Simulation summary

r2SCAN+rVV10 predicts that a neutral missing Al atom (5-fold site) in LaAl4 (I4/mmm, #139) (La-rich case, periodic cell with 25 atoms) has a ΔE_f of -0.07 eV.
DFT-PBEsol predicts that the neutral C interstitial in Bi4As3 (R-3m, #166) (Bi-rich case, periodic cell with 28 atoms) has a ΔE_f of 2.87 eV.
MACE-MPA-0 (machine-learned potential) predicts that neutral antisite Ga on the Sc sublattice (14-fold site) in Sc4CoZnGa2 (R-3m, #166) (32-atom supercell, elemental reference states) has a ΔE_f of 0.74 eV.
hybrid DFT (HSE06) predicts that the neutral N interstitial in Hf4TiCrC4 (C2/m, #12) (30-atom supercell, elemental reference states) (remark: doubtful: it includes the strain energy of another functional's geometry) has a ΔE_f of -3.19 eV.